DFT results

Compound; Method; Remark; Result
cubic RbF (100)/rhombohedral Bi2Te3 (0001) interface; r2SCAN+rVV10; -; "work of separation 0.20 J/m²; shortest distance across 3.45 Å; interface dipole -0.24 eV"
Cm ScAl3N4(010) on Fm-3m Au(111); r2SCAN+rVV10; this method missed its lab check; electronic permittivity of the film along the normal 4.81
Pt on top of H-terminated diamond (100); r2SCAN with HSE06 band edges; this method failed its lab check; "electron barrier 4.92 eV; hole barrier 0.38 eV"
cubic InAs (100)/cubic CdS (100) junction, fit 2; r2SCAN+rVV10; -; valence offset (film less substrate) 0.94 eV
hexagonal Ti (0001)/monoclinic Al2O3 (100) interface; r2SCAN+rVV10; -; "shortest distance across 2.08 Å; interface dipole 1.92 eV"
scheelite-type CaZnF4 (001)/cubic BaS (100) interface; r2SCAN+rVV10; -; "work of separation 0.57 J/m²; shortest distance across 2.28 Å; interface dipole 0.60 eV"
tetragonal Mn3Ga (112)/tetragonal NiF2 (101) interface; r2SCAN+rVV10; -; "shortest distance across 2.00 Å; interface dipole -0.99 eV"
Ir (111)/MnP-structured NiSi (011) interface; r2SCAN+rVV10; this method failed its lab check; "work of separation 4.24 J/m²; work of adhesion (at most twice the metal's surface energy) 4.24 J/m²; contact angle 63 degrees"